Simulation summary

With HSE06 ΔSCF on r2SCAN+rVV10 geometries, we obtain for an O atom (bonded to H and C; donating an H bond to O) of intact adsorbed acetic acid on amorphous HfO₂ surface at a coverage of 6.7 OH per nm² (coverage 0.84 per nm²) (remark: not checked against measurements; one small patch, and a learned potential made the glass) a BE(O 1s) − BE(O 1s of O bonded to H and C in gaseous AcOH) of -1.88 eV. Calculations on a hydroxyl's O at interstitial H (charge +1) in amorphous indium gallium zinc oxide with an atomic ratio of In:Ga:Zn = 2:1:2 with HSE06 ΔSCF on r2SCAN geometries (remark: a learned potential made the glass; without the cell's charged background, about 0.2 eV higher per unit of positive charge; some sites aren't minima in HSE06; some sites include a lasting rearrangement of the glass) yield an O 1s BE shift vs. the defect-free film's O mean (average of 14 sites) of 1.46 eV, an O 1s core-level shift (CLS) from the mean O 1s BE of the defect-free film, minimum across 14 sites of 0.79 eV, an O 1s binding energy minus its mean over O atoms in the defect-free film, highest of 14 sites of 2.48 eV, an O 1s core-level binding energy shift relative to the O average in the defect-free film, averaged over the 3 sites bonded to 2 In and 1 Zn of 1.10 eV and an O 1s core-level binding energy shift relative to the O average in the defect-free film, averaged over the 3 sites bonded to 1 In and 1 Zn of 1.21 eV.